* rhombohedral Ag3Se3Sm (R-3): HSE06 (remark: 4f levels left out) calculated direct band gap 1.59 eV
* In$_{7}$GaSb$_{8}$ (F$\bar{4}$3m, #216): Boltzmann equation in r²SCAN+rVV10 r2SCAN Boltzmann-equation mean phonon linewidth relative to frequency at room temperature 0.95 %
* Sr$_{3}$In$_{2}$ (I4/mmm, #139): r²SCAN+rVV10 bulk modulus B 24 GPa
* Zn2TeSe (R3m): HSE06+D3 high-frequency dielectric constant ε$_{∞}$ 6.75, wavenumber of the lowest optical phonon at the Γ point 46 cm-1, highest optical phonon frequency for q → 0 including the nonanalytic term 248 cm-1
* HgC$_{4}$F$_{6}$ (P$\bar{1}$, #2), (10$\bar{2}$) slab: r²SCAN+rVV10 surface formation energy 0.20 J m-2
* La$_{2}$Pd$_{2}$O$_{5}$ (P4$_{2}$/m, #84): r2SCAN volumetric mass density 7.48 g/cc, formation energy ΔE$_{cp}$ relative to the most competing phases -60 meV per atom, cohesive energy (E$_{coh}$) 5.76 eV atom⁻¹ [experiment: density 7.555 g/cm³ (powder, X-ray)]
* Lu2Ru2O7 (Fd-3m): r²SCAN with the gap of HSE06, with independent particles k$_{film}$(248 nm) 1.11, film RI at 248 nm 2.48
* Na2GeSe3 (P21/c): HSE06 magnetic moment per atom 0.00 μB/atom
* Hg$_{4}$BeIn$_{2}$Te$_{8}$ (I$\bar{4}$m2, #119): r²SCAN+rVV10 shear elastic modulus 16 GPa, Young's modulus (Y) 41 GPa
* Fe2Ni3 (I4/mmm), (105) surface: r2SCAN work function 4.92 eV
* Cu$_{3}$V$_{4}$O$_{12}$ (Im$\bar{3}$, #204): r²SCAN, from the optical spectrum plasma frequency of the Drude term 1.92 eV
* Cu$_{2}$ZnSiSe$_{4}$ (copper zinc silicon selenide) (Pmn2$_{1}$, #31): PBEsol with ACBN0's U's site-averaged ACBN0 Hubbard correction U for the p manifold of the anion with the highest electronegativity 2.4 eV
* Mg$_{2}$ScCr$_{3}$S$_{8}$ (R$\bar{3}$m, #166), temperature: 300: PBEsol (remark: without scattering by spins) maximum directional κ$_{lat}$ at room temperature from the phonon BTE with PBEsol force constants 11.81 W/(m·K), average κ$_{L}$ at room temperature without isotope scattering (PBEsol, phonon BTE) 11.75 W/(m·K), a-axis lattice thermal conductivity at room temperature (BTE, PBEsol) 11.57 W/(m·K), lattice thermal conductivity along the b axis at room temperature from the Boltzmann transport equation with PBEsol 11.57 W/(m·K), c-axis lattice thermal conductivity at room temperature (BTE, PBEsol) 11.81 W/(m·K)
* RbLiTe (P4/nmm, #129): r²SCAN+rVV10 r2SCAN phonon thermal conductivity in the a direction at room temperature from Boltzmann transport theory 2.75 W/(m·K), κ$_{lat}$,b (300 K, BTE, r2SCAN) 2.75 W/(m·K), κ$_{L}$,c(300 K) from DFT (r2SCAN) + phonon BTE 1.22 W/(m·K), phonon mean-free-path at a normalised accumulated thermal conductivity of 0.5 at room temperature (Peierls–Boltzmann equation, r²SCAN) 16.2 nm, average lattice thermal conductivity κ$_{L}$ at room temperature without isotope scattering (Boltzmann transport equation, r2SCAN) 2.29 W/(m·K), Γ$_{4ph}$/Γ$_{total}$ of heat-carrying phonons at room temperature (r2SCAN, BTE) 22.0 %
* Li$_{3}$TbP$_{2}$ (P$\bar{3}$m1, #164), (0001) slab: r2SCAN (remark: 4f levels left out) ionization potential (IP) 3.02 eV
* MnRhGe$_{4}$ (I4/mcm, #140), (102) slab: r2SCAN work function 4.40 eV